We ran r²SCAN on intermetallic AuInSn (C2/m) and found that its density of states within about 0.2 eV of the Fermi energy is 0.376 states/eV per atom.
When the (0 1 0) face of tantalum vanadium hydride (TaVH) (Fdd2) (4.5 Å thick) is calculated with GGA-PBE, the density of states within about 0.2 eV of the Fermi energy is 0.790 states/eV per atom.
We ran GGA-PBE on the (0 0 1) face of beta-FeB (Pnma) (4.0 Å thick) and found that its density of states within about 0.2 eV of the Fermi energy is 0.342 states/eV per atom, its near-E<sub>F</sub> spin polarization is -43.94 % and its maximum local spin moment is 2.507 μ_B.
We ran WC on titanium silicide (TiSi) (Cmmm) and found that its density of states within about 0.2 eV of the Fermi energy is 0.571 states/eV per atom and its mean Fermi speed is 4.425 10⁵ m/s.